MgLi<sub>4</sub>P<sub>2</sub> (space group Cmmm)
functional: vdW-DF3-opt1
remark: doubtful: it includes the strain energy of another functional's geometry
formation enthalpy: -0.37 eV atom⁻¹

Hg<sub>2</sub>GeTe<sub>4</sub> (space group I-4), -3% (100) biaxial strain, out-of-plane dimension fixed
functional: MACE-MPA-0 (machine-learned potential)
total energy per atom referenced to zero strain: 9.353 meV per atom
half-trace of the in-plane stress tensor (compression negative): -1.544 GPa